crystal  space group  case  theory  volume [Å^3/atom]
Cs$_2$AuBr  Cmcm  -  r²SCAN  45.0
PtRhB$_2$  I-4m2  3 GPa  PET-MAD-S 1.6 (machine-learned potential)  13.1